First-principles data

Q: What does r2SCAN give for Ti-site Pd in amorphous Ti33.33O66.67 (site-averaged, E_F at VBM, referenced to fcc Pd and ω-Ti) (remark: the same calculation in HSE06 failed its lab check; a learned potential made the glass)?
A: The formation energy E^f[X^q] at q = -1 is 10.85 eV, the formation energy E^f[X^q] at q = -2 is 12.38 eV, the formation energy E^f[X^q] at q = -3 is 15.01 eV and the formation energy E^f[X^q] at q = -4 is 17.89 eV.

Task: estimate the r2SCAN result for Al-site Ru in amorphous Al50N50 (site-averaged, E_F at VBM, referenced to hcp Ru and fcc Al) (remark: the same calculation in HSE06 failed its lab check in oxides; a learned potential made the glass).
Answer: formation energy E^f[X^q] at q = +3 5.25 eV, formation energy E^f[X^q] at q = +2 4.64 eV, formation energy E^f[X^q] at q = +1 4.64 eV, formation energy E^f[X^q] at q = 0 5.64 eV and formation energy E^f[X^q] at q = -1 7.44 eV

Q: What does HSE06 give for interstitial H in amorphous WO3 (mean over sites, Fermi level at the valence band's top, against H2 molecules) (remark: this method failed its lab check; a learned potential made the glass)?
A: The formation energy E^f[X^q] at q = +1 is -3.90 eV.

Q: What does r2SCAN give for interstitial Cu in amorphous La18.18Si18.18O63.64 (averaged over sites, Fermi level at the valence band maximum, referenced to fcc Cu) (remark: the same calculation in HSE06 failed its lab check; a learned potential made the glass)?
A: The formation energy E^f[X^q] at q = +3 is -2.47 eV, the formation energy E^f[X^q] at q = +2 is -2.35 eV, the formation energy E^f[X^q] at q = +1 is -1.20 eV, the formation energy E^f[X^q] at q = 0 is 2.87 eV and the formation energy E^f[X^q] at q = -1 is 6.06 eV.

Task: estimate the r2SCAN result for interstitial Ag in amorphous In40O60 (averaged over sites, Fermi level at the valence band maximum, referenced to fcc Ag) (remark: the same calculation in HSE06 failed its lab check; a learned potential made the glass).
Answer: formation energy E^f[X^q] at q = +2 -0.33 eV and formation energy E^f[X^q] at q = +1 -0.10 eV